First-principles data

- hexagonal Ti$_2$AlN in P6$_3$/mmc, #194, bound F–vacancy pair, with the vacancy on the Al site,: RPBE on rescaled r²SCAN geometries (remark: not checked against measurements) log10 of the vacancy-to-host-atom ratio at which half of the fluorine is trapped at 100 °C -26.5, log10 of the vacancy-to-host-atom ratio at which half of the fluorine is trapped at 400 °C -14.9, log10 of the vacancy-to-host-atom ratio at which half of the fluorine is trapped at 800 °C -9.5
- orthorhombic IrSi in Pnma, #62, bound F–vacancy pair, with the vacancy on the Si site,: PBEsol on rescaled r²SCAN geometries (remark: not checked against measurements) log10 of the vacancy-to-host-atom ratio at which half of the fluorine is trapped at 100 °C -29.9, log10 of the vacancy-to-host-atom ratio at which half of the fluorine is trapped at 400 °C -17.0, log10 of the vacancy-to-host-atom ratio at which half of the fluorine is trapped at 800 °C -11.0